compound; symmetry; system; functional; remark; result
Cl diffusion along the Σ13 (510)[001] symmetric tilt grain boundary in fcc Cu; -; -; GGA-PBEsol; the same calculation in r2SCAN missed its lab check; "relative energy of substitutional Cl, referenced to the most stable Cl state there 0.23 eV; excess energy of the Cl_Cu–V_Cu defect complex over the most favorable Cl state there 0.00 eV; ΔE_int for Cl (interstitial or interstitialcy, relative to the most stable Cl state there) 0.36 eV"
non-crystalline In-Zn oxide of metal composition In:Zn = 1:2; -; "In atom (bonded to 6 O; 3.67 Å from the defect) at an O vacancy holding one H (charge +1; as H on metal; the missing O was bonded to 1 In and 3 Zn; nearest metals Zn at 1.7 Å, In at 1.9 Å, Zn at 2.2 Å, Zn at 2.7 Å and In at 3.3 Å)"; LAK on r2SCAN geometries; "such values missed their lab check, which had only other elements; a learned potential made the glass; the sign means little, as η is near 1"; ¹¹⁵In quadrupolar coupling constant C_Q 105 MHz
O2 adsorbed on Ir(100); -; -; r2SCAN+rVV10//rev-vdW-DF2; the same calculation in rev-vdW-DF2 missed its lab check; "adsorption energy ΔE_ads (exothermic negative) -1.94 eV; E_f (vs. H2O(g), H2(g)) 3.02 eV"
the gas-phase dissociative electron attachment e⁻ + GeMe2(NMe2) → GeMe(NMe2)⁻ + CH3; -; -; CCSD(T)//ωB97X-D3(BJ); not checked against measurements; thermochemical onset at 0 K 1.36 eV
migration of the complex of substitutional Si and a vacancy on Ni sites along the Σ3 (112) symmetric tilt grain boundary about [1-10] in CsCl-structured NiAl; -; -; r²SCAN; "not checked against measurements; the defect's lowest form includes an antisite, and might come apart; a path might leave an antisite behind; a lower path may exist"; "[1-10] migration barrier 2.30 eV; [11-1] migration barrier 2.86 eV; lowest-direction migration energy relative to bulk -0.20 eV; migration barrier in the easiest direction minus the bulk's, plus the segregation energy -0.87 eV"
interstitial-type H defect near the interface of an orthorhombic Hf0.5Zr0.5O2(100) layer on non-crystalline Al2O3; -; 0.1 Å into the amorphous Al2O3 from interface 1, bonded to 1 O at charge +1, bonded to 2 Al at charge -1, Fermi level at the VBM of orthorhombic Hf0.5Zr0.5O2, against H2 molecules; HSE06; "one site in one model; its depth differs with its charge; not checked against measurements"; defect formation energy in charge state -1 4.98 eV
amorphous mixed oxide of indium, gallium and zinc in the atomic proportions 2:3:1; -; O atom (bonded to 3 Ga at 1.92 to 1.95 Å), defect-free, melt-quenched sample 6; HSE06 on r2SCAN geometries; "such values missed their lab check; a learned potential made the glass"; ¹⁷O quadrupole coupling constant (C_Q) 5.39 MHz
glassy In2O3; -; reaction In-O + HCl → In-Cl + H-O of one molecule with one In-O bond, lowest obtained in a survey of bonds of the same type; r2SCAN+rVV10; "this method missed its lab check on reaction energies; a learned potential made the glass; the search is unsure in glasses with a metal; the attacked bond doesn't fully break"; reaction energy relative to the gas-phase molecule and the pristine glass (negative = exothermic) -0.66 eV
H-passivated Si0.5Ge0.5(100)-2×1 surface with one H atom per dimer atom; -; band of the bend of GeH bonded to Ge and two Si (2 modes per cell) at the reacting site before the step Si-H* + Hf(NEtMe)4 → Si-Hf(NEtMe)3* + HNEtMe, slab model with a cell area of 1.2 nm²; rev-vdW-DF2; "not checked against measurements; one random arrangement of the alloy"; IR intensity per cell with the field normal to the surface 0.3 km/mol
SiO2 on Si0.5Ge0.5(001) with the in-plane lattice parameter of the Si0.5Ge0.5 fixed to that of Si; -; Si dangling bond (backed by two Si and one Ge, a centre of the Pb family) near the interface, 0.9 Å into the Si0.5Ge0.5 from interface 1, total charge 0, reaction: Si-Cl + H2O → Si-OH + HCl; r2SCAN+rVV10 + transition-state theory with a kT/h prefactor; "one path at one site in one model; not checked against measurements"; "log10 k_f (k_f in s⁻¹, ZPE-corrected) at 125 °C 4.8; log10 k_f (k_f in s⁻¹, ZPE-corrected) at 400 °C 8.4; base-10 logarithm of the reverse rate constant (s⁻¹) including zero-point energy at 125 °C 9.5; base-10 logarithm of the reverse rate constant (s⁻¹) including zero-point energy at 400 °C 11.1"
WN; Pm-3m; Zr on W's site, rich limits set by the pure elements or spontaneous vacancies, ignoring other compounds; r²SCAN; not checked against measurements; "heat of solution of bulk zirconium at the W-rich limit -0.87 eV; heat of solution of bulk zirconium at the N-rich limit -1.83 eV"
the reaction CH2N(CH2)CH2CH2N* → CH2CH2N(CH2)CH2* + N* on Al-terminated Ni2Al3(10-11); -; -; r2SCAN+rVV10//rev-vdW-DF2; the same calculation in rev-vdW-DF2 missed its lab check; transition-state energy relative to the adsorbed reactant 1.25 eV
aqueous cleavage of the Si-O bond of Si(OH)3-OB(OH)3⁻ (a cluster model of borosilicate glass) by water (helped by NH3); -; 3 additional explicit water molecules, 1 M etchant, associative mechanism; PBE0-D3(BJ)/SMD//B3LYP-D4; this method missed its lab check; "effective activation Gibbs energy at 25 °C (maximum rise above the lowest preceding minimum, reactants included) 64.3 kJ/mol; log10 of the Eyring rate constant per bond (s⁻¹) at 25 °C and 1 M etchant 1.5"
HfS2 (P-3m1) with Re replacing 11.1% of the Hf atoms, i.e. 1.7×10²¹ Re atoms per cm³; -; bulk layered structure, periodically repeated neutral impurities, r2SCAN+rVV10 lattice of the pure host, spin-orbit coupling not included; TASK on r2SCAN+rVV10 geometries; not checked against measurements; "majority-spin Re d level center in the VB relative to the VBM -0.13 eV; bottom of the majority-spin Re d level in the valence band (above the valence band edge) -0.45 eV; top of the Re d level in the VB, majority spin, relative to the VBM 0.10 eV; filling of the majority-spin Re d level in the valence band 100 %; share on Re of the majority-spin Re d level in the valence band 43 %"
amorphous In-Ga-Zn oxide (In:Ga:Zn = 2:1:3); -; "O atom (bonded to 1 Ga and 3 Zn; 3.12 Å from the defect) at an O vacancy holding one H (charge -1; as H on metal; the missing O was bonded to 2 In and 1 Ga; nearest metals In at 1.9 Å, Ga at 1.9 Å, In at 2.4 Å, Zn at 2.6 Å and Zn at 3.3 Å)"; r²SCAN; "such values missed their lab check; a learned potential made the glass; it may ionize in a larger cell; metals trap two of the electrons, and in HSE06 such forms are almost never as stable as charge +1"; "¹⁷O quadrupole coupling constant (C_Q) -3.27 MHz; electric field gradient asymmetry parameter 0.69"
AlCl2 adsorbed on Rh(111) precovered with 9.9 AlCl per nm²; -; 1.01 nm² cell; RPBE//rev-vdW-DF2; "the same calculation in rev-vdW-DF2 missed its lab check on clean surfaces; an adsorbed state may be short-lived"; formation energy referenced to solid Al and gas-phase HCl and H2 -1.96 eV
non-crystalline Ga2O3; -; "O atom (bonded to 3 Ga; 3.77 Å from the defect) at interstitial H (charge -1; as a hydroxyl; nearest metals Ga at 2.4 Å, Ga at 2.4 Å, Ga at 2.5 Å, Ga at 3.0 Å and Ga at 3.2 Å)"; r²SCAN; "such values missed their lab check; a learned potential made the glass; metals trap two of the electrons"; "¹⁷O quadrupole coupling constant (C_Q) 4.31 MHz; electric field gradient asymmetry parameter 0.57"
SnF4(001) slab; -; "top Sn atom (originally bonded to 6 F) carrying 1 dmae (the surface has 1 F fewer; dmae = 2-dimethylaminoethoxide), in-plane supercell area: 1.65 nm2"; r2SCAN+rVV10; -; "Bader charge on Sn 2.68 e; summed ligand Bader charge -0.25 e; Δz of the Sn atom (positive outward) 0.25 Å; length of the shortest bond between Sn and a surface atom 2.11 Å; CN of Sn to the surface (remaining bonds, excluding ligands) 4"
vapor-phase conversion of CrO2Cl2 and SiH3 into CrO2Cl and SiH3Cl by an abstraction mechanism; -; -; r2SCAN-D4//ωB97X-D3(BJ); the same calculation in ωB97M-V missed its lab check on activation energies; doublet TS enthalpy relative to isolated reactants (T = 298 K) -26.2 kJ/mol
La_Al + H near the interface of amorphous Al2O3 on amorphous InGaZnO4; -; 1.1 Å deep in a-Al2O3, measured from interface 1; r²SCAN; "one site in one model; includes a wider rearrangement of the stack; not checked against measurements"; "E_b(H) at E_F = E_V of a-InGaZnO4 (vs. free H atom, E_b > 0 means bound) 4.74 eV; H binding energy with E_F at midgap of a-InGaZnO4 (free-atom reference, positive = bound) 3.98 eV; hydrogen binding energy (positive when bound, relative to the free atom) for E_F at the bottom of the conduction band of amorphous InGaZnO4 3.23 eV"
corundum (Al2O3); -; Ni interstitial, spin state with total moment 2 μB for defect charge +2 and 1 μB for defect charge +1; DD-r2SCAN; such values missed their lab check; "photoluminescence linewidth at 0 K for recombination of a conduction-band electron with the defect in charge state +2 0.86 eV; luminescence band width at 0 K for capture of a hole by the defect with charge +1 0.84 eV"
hydroxylated hexagonal La2O3(0001) surface at a coverage of 10.0 OH nm⁻²; -; "C atom (bonded to H and 2 C; one of 5 alike) of intact adsorbed aniline, surface concentration Γ = 0.83 nm⁻²"; r2SCAN on r2SCAN+rVV10 geometries; "one of several forms of this termination; the surface is metastable, as it has a lower form; a bond of the surface opens; a little less sure, as it converged slowly"; "Bader atomic charge q(C) in the core-hole final state, hole charge counted -1.25 e; change in adsorbate Bader electron population from the ground state to the core-hole state (overestimates electron transfer) 0.12"
reaction CH3OH* → CH3* + OH* on Mo(110) precovered with 1.1 PhMe per nm²; -; periodic surface cell of 1.75 square nanometres; harmonic transition-state theory on RPBE//rev-vdW-DF2; -; "log10 of the forward rate constant in s⁻¹ at 200 °C 4.2; log10 of the forward rate constant in s⁻¹ at 300 °C 5.9; log10 of the forward rate constant in s⁻¹ at 400 °C 7.0; base-10 logarithm of the per-site reverse rate constant in s⁻¹ at 300 °C and unit coverages -8.0"
O vacancy with added 2 H near the interface of SiO2 on the polar faces of 4H-SiC; -; 0.7 Å deep in amorphous SiO2 measured from interface 2, SiO2 on the (000-1) C face of 4H-SiC; HISS; "one site in one model; the passivant doesn't stay bonded at the defect; its depth differs with its charge; not checked against measurements"; total detachment energy of 2 H to free atoms at unchanged charge state +1 4.14 eV